| formula | space group | system | method | result |
|---|---|---|---|---|
| monoclinic ordered Sn0.5Ge0.5Bi2Te4 | C2/m | -2.25% biaxial strain in the (001) plane, other dimensions held | MACE-MPA-0 (machine-learned potential) | strain energy 9.261 meV/atom; average in-plane stress (tensile positive) -2.141 GPa |
| hexagonal TaNbVN3 | P-6 | -4.5% biaxial strain in the (0001) plane | PET-MAD-S 1.6 (machine-learned potential) | strain energy 87.28 meV/atom; average in-plane stress (tensile positive) -30.37 GPa |
| tetragonal SiO2 | I4/mmm | -2% uniaxial strain along [100] | PET-OMAD-S (machine-learned potential) | strain energy 0.064 meV/atom; stress along the uniaxial loading direction (positive for tension) -0.133 GPa |
| Co4HfZrSi4 | Cmmm | +3% biaxial strain in the (001) plane, other dimensions held | PET-OMat-S (machine-learned potential) | strain energy 30.01 meV/atom; average in-plane stress (tensile positive) 11.09 GPa |
| trigonal Ge5Si | P-3m1 | -2% biaxial strain in the (0001) plane | GFN1-xTB (tight binding) | strain energy 8.956 meV/atom; average in-plane stress (tensile positive) -3.078 GPa |
| hexagonal MoSSe | P-6m2 | +3.6% shear strain between [1-100] and [11-20] | DFT (LDA) | strain energy 6.198 meV/atom; shear stress component 2.982 GPa |
| CdZnSeTe | P3m1 | -4.5% uniaxial strain along [1-100] | Stillinger-Weber (force field) | strain energy 12.62 meV/atom; stress along the uniaxial loading direction (positive for tension) -3.272 GPa |
| CdCl2 | - | freestanding sheet, +1.6% biaxial strain in its plane | LAK | strain energy 2.092 meV/atom; average in-plane stress (tensile positive) 0.605 N/m |
| 39R-SiC | - | +3% biaxial strain in the (11-20) plane | MACE-MPA-0 (machine-learned potential) | strain energy 29.39 meV/atom; average in-plane stress (tensile positive) 14.30 GPa |
| orthorhombic Cd2ZnSeTe2 | Imm2 | +4.5% shear strain between [010] and [001] | PET-OMat-S (machine-learned potential) | strain energy 4.235 meV/atom; shear stress component 0.945 GPa |
| ScCu2InO4 | C2/m | -4.5% biaxial strain in the (010) plane, other dimensions held | DFT (LDA) | strain energy 74.83 meV/atom; average in-plane stress (tensile positive) -22.84 GPa |
| orthorhombic GaBAsSb | Pmm2 | +1.5% uniaxial strain along [100] | DFT-PBE | strain energy 1.631 meV/atom; stress along the uniaxial loading direction (positive for tension) 1.699 GPa |
| orthorhombic HfNb2VO8 | Cmmm | -0.8% uniaxial strain along [001] | SevenNet-l3i5 (machine-learned potential) | strain energy 0.631 meV/atom; stress along the uniaxial loading direction (positive for tension) -2.055 GPa |
| BN | P-6m2 | -2.4% biaxial strain in the (0001) plane | DFT (LDA) | strain energy 38.18 meV/atom; average in-plane stress (tensile positive) -30.87 GPa |
| trigonal Ti3CN2 | P-3m1 | +0.8% biaxial strain in the (0001) plane | GFN1-xTB (tight binding) | strain energy 1.946 meV/atom; average in-plane stress (tensile positive) 3.357 GPa |
| 2H-Si0.5Ge0.5 | - | -2.4% biaxial strain in the (0001) plane | GFN1-xTB (tight binding) | strain energy 14.59 meV/atom; average in-plane stress (tensile positive) -4.369 GPa |